Compound; Case; Theory; Remark; Result
heavily doped SiGe (F-43m) with 1.56% substitution of Si by Mg ([Mg] = 3.7×10²⁰ cm⁻³); ordered alloy, neutral dopants in a periodic supercell, undoped r2SCAN lattice parameters, without SOC; TASK on r2SCAN geometries; "not checked against measurements; its carriers are neither clearly free nor bound"; "L-valley offset from the conduction band edge in the undoped material 0.541 eV; L-valley energy shift with respect to the CB edge due to doping -0.009 eV"
GaP (F-43m) with Te on 6.25% of the P sites (1.5×10²¹ cm⁻³); periodic array of neutral dopants, at the undoped r2SCAN lattice, no spin-orbit coupling; TASK on r2SCAN geometries; not checked against measurements; "L-valley offset from the conduction band edge in the undoped material 0.239 eV; L-valley energy shift with respect to the CB edge due to doping 0.093 eV; energy of the Γ valley above the CBM (undoped) 0.808 eV; dopant-induced change in the offset of the zone-center conduction valley from the band edge 0.179 eV"
heavily doped GaSb (F-43m) with 3.12% substitution of Ga by Tl ([Tl] = 5.5×10²⁰ cm⁻³); periodic impurity array (q = 0), undoped r2SCAN+rVV10 latt. params., w/o SOC; r²SCAN; not checked against measurements; "L-valley offset from the conduction band edge in the undoped material 0.194 eV; L-valley energy shift with respect to the CB edge due to doping -0.003 eV; undoped-host conduction valley offset from the CBM at 0.81 along Γ→X 0.557 eV; doped-minus-undoped energy of the conduction valley at fraction 0.81 along Γ–X, each referenced to its own band edge -0.002 eV"